Calculated properties

compound	system	theory	remark	calculated occupied–unoccupied gap of the doped cell on the sampled k-grid [eV]
In2O3 (Ia-3) with B on 6.25% of the In sites (1.9×10²¹ cm⁻³)	periodic array of neutral dopants, site beside 6 O, at the undoped r2SCAN lattice, site symmetry 1, no spin-orbit coupling	HSE06 on r2SCAN geometries	not checked against measurements; another form is close in energy, and other methods may prefer it; other states lie between the host-like edges	2.375
Te-site-doped 2H-MoTe₂ (P63/mmc) with an atomic ratio N/(Te + N) of 1.56% (4.1×10²⁰ cm⁻³)	neutral dopants periodically arranged in the layered bulk, cell fixed to the undoped r2SCAN+rVV10 one, spin-orbit interaction omitted	TASK on r2SCAN+rVV10 geometries	not checked against measurements; its carriers are neither clearly free nor bound	0.160
ZnSe (F-43m) with In on 6.25% of the Zn sites (1.4×10²¹ cm⁻³)	periodic array of neutral dopants, at the undoped r2SCAN lattice, no spin-orbit coupling	HSE06 on r2SCAN geometries	not checked against measurements; a negative gap means that bands overlap; its carriers are neither clearly free nor bound	-0.272
S-substituted 4H-SiC (P63mc, 6.25% of C atoms replaced, dopant density 3.0×10²¹ cm⁻³)	charge-neutral periodic doping, hexagonal site bonded to 4 silicon atoms, cell fixed to the undoped r2SCAN lattice, dopant site symmetry 3m, no spin-orbit interaction	HSE06 on r2SCAN geometries	not checked against measurements; the structure may be peculiar to so small a cell; another form is close in energy, and other methods may prefer it	0.897
bulk SiGe (F-43m) in which Se substitutes for 6.25% of the Si (N_Se = 1.5×10²¹ cm⁻³)	ordered alloy, periodic neutral dopants on -43m-symmetry sites, pristine r2SCAN cell, no SOC	HSE06 on r2SCAN geometries	not checked against measurements; its carriers are neither clearly free nor bound	0.049